Computed values

With r2SCAN meta-GGA, we obtain for an H atom (neighbours Ga at 1.56 Å (which has 3 O); nearest O at 2.57 and 2.72 Å) at an O vacancy holding two H (charge +2; as one H on metal and a hydroxyl; the missing O was bonded to 3 Ga; nearest metals Ga at 1.5 Å, Zn at 2.9 Å, Ga at 3.0 Å, Ga at 3.0 Å and Ga at 3.0 Å) in amorphous In-Ga-Zn oxide (In:Ga:Zn = 1:4:1) (remark: such values missed their lab check, which had only other elements; a learned potential made the glass; includes a lasting rearrangement of the glass) a NQCC C_Q for ²H of 0.075 MHz and an asymmetry parameter η of the electric field gradient tensor of 0.04.
Calculations on the reaction Al(C2H5)(dmap)* → Al(dmap)* + C2H5* on Al/Cu-terminated θ-CuAl2(101) (dmap: 1-dimethylamino-2-propoxide) with harmonic transition-state theory on optB88-vdW//rev-vdW-DF2 (remark: the same calculation in rev-vdW-DF2 missed its lab check on barriers) yield a lg(k_fwd/s⁻¹) at 200 °C of 1.6, a lg(k_fwd/s⁻¹) at 300 °C of 3.5, a lg(k_fwd/s⁻¹) at 400 °C of 4.8 and a log10 of the reverse rate constant in s⁻¹ at 300 °C, per site at unit coverages of 5.2.